DFT results

crystal, symmetry, functional, remark, highest optical phonon frequency at Γ [cm-1]
AlPS4, I-4, r²SCAN, without LO-TO splitting, 546
lead magnesium sulfide Pb4MgS5, R-3m, HSE, without LO-TO splitting, 287